Calculated properties

r2SCAN predicts that V₃CP (Cmcm) has a computed band gap of 0.00 eV.